Formula & Space group & Case & Theory & Near-Fermi-level density of states (DOS, window half-width ≈ 0.4 eV) [states/eV per atom] \\
\hline
NiAg2Cu2Ir2 & P1, triclinic & P1 site ordering, fraction of unlike pairs = 68% & HSE06 & 0.551 \\